Calculated properties

With DD-PBE0 on HSE06 geometries, we obtain for Y on Hf's site in HfSiO4 (I41/amd) (charge 0, spin 1/2, about C1 symmetry, nucleus: O with 1 Si at 1.66 Å and 2 Hf at 2.20 to 2.28 Å, 2.31 Å from the atom with the most spin) (remark: the defect's images may have set the spin's place) an a_iso(¹⁷O) of -51.2 MHz, an anisotropic part b of the ¹⁷O hyperfine interaction (A∥ = a_iso + 2b) of -54.7 MHz, a ¹⁷O quadrupole coupling constant of 4.15 MHz and a net spin within the atom's Voronoi cell of 0.327 electrons.
Calculations on the Pt(Hf) defect in ordered Hf0.5Zr0.5O2 (#7) (polar orthorhombic phase, Hf and Zr in alternate (001) planes, charge -3, spin 1/2, about C1 symmetry, nucleus: Zr with 7 O at 2.07 to 2.32 Å, 3.9 Å from the atom with the most spin) with PBEsol on HSE06 geometries (remark: hardly checked against measurements for such a metal; this charge is never the stable one; the isotropic part is numerically unsure by about 3 MHz; the isotropic part lacks core polarization) yield a ⁹¹Zr isotropic hyperfine coupling constant of -6.24 MHz.
Calculations on gaseous Zr(NHtBu)(OMe)3 (name: (tert-butylamido)trimethoxozirconium) with ωB97M-V//ωB97X-D3(BJ) (remark: not checked against measurements; the ion is at best metastable) yield an adiabatic electron affinity of -0.50 eV and a vertical detachment energy of the anion of 0.50 eV.
Calculations on an In atom (neighbours O at 2.11, 2.11, 2.12, 2.14, 2.20 and 2.38 Å; nearest metal Zn at 3.03 Å) in amorphous indium gallium zinc oxide with an atomic ratio of In:Ga:Zn = 1:2:1 (defect-free quenched configuration #7) with HSE06 ΔSCF on r2SCAN geometries (remark: not checked against measurements; a learned potential made the glass) yield an In 3d XPS binding energy shift vs. the mean over In atoms in the defect-free film of -0.40 eV.
With HSE06, we obtain for a nearest-neighbor V(N)–Sc(Al) pair in AlN (charge -2, spin 1/2, about C1 symmetry, nucleus: N with 4 Al at 1.85 to 1.98 Å, 3.55 Å from the atom with the most spin) a p-orbital spin population in the atom's PAW sphere of 0.026 electrons.
With r2SCAN+rVV10, we obtain for the reaction O-Zr(C5H5)(NMe2)2* + O → O-Zr(C5H5)(NMe2)(NMeCH2)* + OH (hydrogen abstraction by a radical; following O-H* + ZrCp(NMe2)3 → O-Zr(C5H5)(NMe2)2* + HNMe2; the grafted Zr is bonded to one O of the surface) on hydroxylated α-cristobalite SiO2(101) (single silanols, 4.9 OH/nm²) (cell area 1.63 nm²) an outward dipole of the supercell after the reaction and removal of any gaseous by-product, minus that of the pre-reaction surface of -0.03 e Å.
With PBEsol, we obtain for a Cr monomer at a close-packed step on Au(100) a step-foot site energy referenced to the terrace of -0.306 eV.
Calculations on a nearest-neighbor Hf(Ga)–Fe(Ga) pair in monoclinic Ga2O3 (charge +1, spin 5/2, on the Ga site with 6 O at a mean 2.00 Å and the Ga site with 6 O at a mean 2.00 Å, about C1 symmetry, nucleus: O with 2 Ga at 1.84 Å and 1 Fe at 1.96 Å, 1.96 Å from the atom with the most spin) with HSE06 yield a smallest-magnitude principal value of the ¹⁷O hyperfine tensor of -12.3 MHz, a principal component of A(¹⁷O) with the second-largest magnitude of -15.2 MHz, a principal component of A(¹⁷O) with the largest absolute value of -19.3 MHz and a core-polarization contribution to the ¹⁷O isotropic hyperfine coupling constant of 2.76 MHz.
With LDA, we obtain for a bilayer of WSSe (S-W-Se from the bottom) on WSSe (Se-W-S from the bottom) in AbA BcB stacking (at -2% biaxial strain, sites lettered from the bottom, anions in capitals) (remark: not checked against measurements) a valence-band maximum (VBM) vs. vacuum above the slab of -4.852 eV and a conduction band edge Ec relative to the vacuum level on the upper side of -3.789 eV.
With r2SCAN+rVV10, we obtain for the band of the Ge-B stretch of BH2 bonded to two Ge (mixed with the skeletal bend at GeH bonded to B and two Ge; the higher in wavenumber of 2 such; one mode per cell) at the reacting site after the step BH3(g) → BH2* + H* (at the two atoms of one dimer (bare Ge and bare Ge)) on clean, 2×1-reconstructed (001) face of germanium (2.6 nm² surface cell) (remark: other bonds also changed, which the equation doesn't show; the product may have lower forms) an avg. bond length (stretching bonds) of 1.994 angstrom, a bond-parallel Cartesian force constant k∥ between the two bonded atoms of 10.8 eV/Å² and a weight of the assigned motion in the band of 65 %.
Calculations on MeCpH adsorbed on Hf/N-terminated HfN(100) (MeCpH: 1-methylcyclopentadiene) with rev-vdW-DF2 (remark: this method missed its lab check on binding energies) yield an adsorption Gibbs free energy ΔG_ads(T, p) at T = 200 °C and p = 10 Pa, harmonic approximation of -0.30 eV, an adsorption Gibbs free energy ΔG_ads(T, p) at T = 300 °C and p = 10 Pa, harmonic approximation of -0.01 eV and an adsorption Gibbs free energy ΔG_ads(T, p) at T = 400 °C and p = 10 Pa, harmonic approximation of 0.27 eV.
With PBEsol, we obtain for the band of the bend of GeH bonded to Ge and two Si (2 modes per cell) at the reacting site after the step Si-H* + Hf(NMe2)4 → Si-Hf(NMe2)3* + HNMe2 on Si0.5Ge0.5(100)-(2×1) at 1 ML H coverage (one H on each dimer atom) (1.2 nm² surface cell) (remark: not checked against measurements; one random arrangement of the alloy; the product may have lower forms) an IR band intensity per simulation cell (electric field along the surface normal) of 0.7 km/mol.
Calculations on rhodium atoms randomly occupying molybdenum lattice sites in Mo (#229) (3.0 defects per 100 lattice sites, static lattice, directionally averaged) with r2SCAN + Kubo-Greenwood on PBEsol geometries yield a residual (zero-temperature) resistivity of 15.3 μΩ·cm and a ratio of residual resistivity ρ0 to defect content of 5.1 μΩ cm per % of sites.
With r2SCAN on HSE06 geometries, we obtain for F on O's site next to Ti on Hf's site in HfO2 (Pca21) (charge 0, spin 1/2, on the O site with 3 Hf at a mean 2.10 Å, about C1 symmetry, nucleus: O with 1 Ti at 2.09 Å and 3 Hf at 2.11 to 2.21 Å, 2.09 Å from the atom with the most spin) (remark: the electron may be partly the host's own) a ¹⁷O quadrupole coupling constant of -1.25 MHz and a net spin within the atom's Voronoi cell of 0.002 electrons.
With DD-r2SCAN, we obtain for a nearest-neighbor C(B)–C(B) pair in c-BN (lowest formation energy configuration for each q) (remark: the pair may not be bound; not checked against measurements) an algebraically smallest eigenvalue of Pij, the elastic dipole tensor, in the +2 charge state with EF at the valence-band edge (positive if the crystal expands) of -6.0 eV, an intermediate principal double-force moment of the defect (elastic dipole, positive = expansive), charge +2, Fermi level at the top of the valence band of -5.2 eV and a highest elastic dipole principal value for the defect with charge +2, Fermi level at the top of the valence band (expansion positive) of -4.7 eV.
Calculations on a nearest-neighbor P(In)–Mg(In) pair in InP (defect charge of -1) with r2SCAN yield a Bader charge of one P atom 4.7 Å from the defect center of -0.82 e, a Bader charge of one P atom 4.9 Å from the defect center of -1.05 e and a Bader charge of one P atom 5.3 Å from the defect center of -0.82 e.
Calculations on an O atom (neighbours Ga at 1.91 Å (which has 3 O), Ga at 1.98 Å (5 O), Zn at 2.03 Å (4 O), In at 2.29 Å (6 O); 2.97 Å from the defect) at an O vacancy (charge 0; the missing O was bonded to 1 In, 1 Ga and 1 Zn; nearest metals Ga at 1.6 Å, In at 1.6 Å, Zn at 2.0 Å, In at 3.3 Å and Zn at 3.4 Å) in amorphous indium gallium zinc oxide with an atomic ratio of In:Ga:Zn = 2:1:2 (1 eV line broadening, absolute energy scale set by the measured peak of ZnO) with LAK with a full core hole on r2SCAN geometries (remark: not checked against measurements; a learned potential made the glass) yield an O K-edge XANES peak height (absolute cross section, peak 1 of 4) of 0.89 Mb, a X-ray absorption cross-section σ at the 2nd of 4 O K-edge peaks of 0.64 Mb, an O K-edge XAS peak height (absolute cross section, 3rd of 4 peaks) of 0.82 Mb and an O K-edge XAS intensity at the top of peak 4 of 4 (as a cross section) of 0.83 Mb.
Calculations on the reaction of SiH2(GeH3)–GeH3 (model compound for SiGe) with HF and the H3O⁺ ion that cleaves the Si–Ge linkage in water (3 additional explicit water molecules, 1 M preassociated etchant, alternative associative pathway, not the lowest path found) with ωB97M-V/C-PCM//B3LYP-D4 (remark: this method missed its lab check; rough, as a constrained structure stands in for a saddle; ωB97M-V's barriers for Ge and SiGe are far above those from measured etch rates) yield an effective activation Gibbs energy at 25 °C (maximum rise above the lowest preceding minimum, reactants included) of 173.6 kJ mol⁻¹.
Calculations on gaseous TiCl2(OH) (name: dichloro(hydroxo)titanium) with binary-encounter-Bethe (BEB) theory on G0W0 levels//ωB97X-D3(BJ) (remark: not checked against measurements) yield a total electron ionization (EI) cross-section maximum of 12.5 Å² and an E(σ_max) for electron-impact ionization of 74 eV.
Calculations on a nearest-neighbor O(F)–La(Ca) pair in CaF2 (#225) (charge 0, C3v symmetry, local vibrational mode: the only one, mainly a stretch of La-O) with HSE06 at r2SCAN's lattice yield a harmonic vibrational frequency of 554 cm⁻¹.
With RPBE//r2SCAN+rVV10, we obtain for the removal of one surface atom as ZrBr4(g) on initially bare monoclinic ZrO2(-111), after replacing 6.8 O per nm² by 2 Br each (1.33 nm² cell) (remark: not checked against measurements; a rebuilt layer, which a real surface needn't reach; an upper bound) a lowest-energy removal cost among the sites examined, any ligands taken off the surface of -1.09 eV.
With dielectric-dependent range-separated hybrid r2SCAN, we obtain for Te_S–V_S complex with both defects in the same S plane of free-standing monolayer 2H-MoS2 (remark: a charge is only barely stable) a ground-state charge for electron chemical potential at midgap of 0.00 e, a highest stable charge state of 1 e and a smallest stable q (signed) of -1 e.
With HISS, we obtain for (V_N + H) near the interface of Al0.25Ga0.75N(0001) with overlying Al2O3 (Al2O3/Al0.25Ga0.75N interface 1, gallium-polar (0001) orientation of the Al0.25Ga0.75N, 1.5 Å into the Al0.25Ga0.75N) (remark: one site in one model; the defect moves or rebonds away from this site; not checked against measurements) a H binding energy at fixed charge state q = +1 (free-atom reference, positive = bound) of 0.44 eV.
With r2SCAN, we obtain for Ca at the coincidence interface of Mo(001) with TiN(001) (substituting for Mo 1.1 Å from the interface plane, one solute atom per 0.79 nm², matched at 8:9 surface cells, rotated by 45°, TiN strained by -0.7% and -0.7%) (remark: not checked against measurements; an idealized interface, with no sites tried inside the TiN) an impurity segregation energy with respect to the substitutional position in bulk Mo (negative = attractive) of -1.89 eV.
With optB88-vdW on rev-vdW-DF2 geometries, we obtain for an ordered monolayer of the sulfonic acid C8H18O3S (R-SO3H → RSO3* + ½ H2, R = octyl) on clean platinum (111) surface (4.28 molecules per square nanometre, with 2 in the computational cell) (remark: not checked against measurements; noisy by about 0.05 eV) a surface work function prior to functionalisation of 6.00 eV.
With r2SCAN, we obtain for the Os(Mo) defect in MoN (#62) (element-rich limits at μi = μi(pure element) or where a vacancy formation energy reaches zero, other compounds neglected) (remark: not checked against measurements; the perfect host can distort, which makes this less sure) a defect formation energy of dissolved Os, Mo-rich chemical potentials, bulk Os reference of 2.57 eV and a defect formation energy of dissolved Os, N-rich chemical potentials, bulk Os reference of 1.54 eV.
Calculations on He(i) migration in Al3Ti (#139) with RPBE on rescaled r2SCAN geometries (remark: not checked against measurements) yield an Em (3D diffusion, without ZPE) of 0.88 eV and an Em for 3D diffusion (incl. r2SCAN ZPE) of 0.85 eV.
Calculations on InSb (F-43m) with Mg on 1.56% of the In sites (2.3×10²⁰ cm⁻³) (periodic array of neutral dopants, at the undoped r2SCAN+rVV10 lattice, site symmetry -43m) with r2SCAN (remark: not checked against measurements) yield an average Mg nearest-neighbor distance of 2.778 angstrom, an off-site displacement of the magnesium atom of 0.00 angstrom and an avg. NN bond length of the replaced host atom (undoped) of 2.824 angstrom.
Calculations on an N dangling bond (backed by two Si) with added H (charge +2; 0.1 Å into the amorphous Si3N4 from the interface; nearest its centre are H at 0.5 Å, N at 0.5 Å and Si at 1.9 Å) in a stack of Si3N4/Si(001) interface with PBEsol on HSE06 geometries (remark: atoms' shifts narrowly missed their lab check; one small model of the interface; includes a wider rearrangement of the stack) yield an initial-state contribution to the defect-induced Si 2p binding-energy shift ΔEB of an individual atom 3.2 Å from the defect center (algebraically lower of 2 distinct shifts at that distance) of 0.09 eV, a defect-induced initial-state Si 2p binding-energy shift for one atom 3.2 Å from the defect center (higher-valued of 2 site types at that distance) of 0.49 eV, an initial-state shift in the 1s binding energy of one nitrogen atom caused by the defect centered 3.2 Å away of 0.60 eV, an initial-state shift in the 1s binding energy of one nitrogen atom caused by the defect centered 3.4 Å away of 0.43 eV, an initial-state shift in the 2p binding energy of one silicon atom caused by the defect centered 3.5 Å away of 0.80 eV and an initial-state shift in the 1s binding energy of one nitrogen atom caused by the defect centered 3.6 Å away of 0.54 eV.
Calculations on gaseous GeClBr3 (name: tribromochlorogermane) with binary-encounter-Bethe (BEB) theory on G0W0 levels//ωB97X-D3(BJ) (remark: this method missed its lab check) yield a total electron ionization (EI) cross-section maximum of 18.7 Å².
Calculations on CH3OH adsorbed on CO-precovered Ir(211) with 9.1 CO per nm² (supercell area of 1.09 nm²) with RPBE//rev-vdW-DF2 (remark: the same calculation in rev-vdW-DF2 missed its lab check on clean surfaces) yield an adsorption energy E_ads (negative = bound) of 0.52 eV and an adsorption energy difference from the bare surface (positive if weaker) of 0.79 eV.
With HSE06 (relaxed in HSE06), we obtain for H_i defect in amorphous In-Hf oxide, cation ratio In:Hf = 5:1 (averaged over sites, Fermi level at EC, chemical potential from ½H2) (remark: a learned potential made the glass; not checked against measurements; some of its traps are shallow in r2SCAN, and may ionise in a larger cell) a defect formation energy E^f[X^q] for q = -1 of 0.60 eV.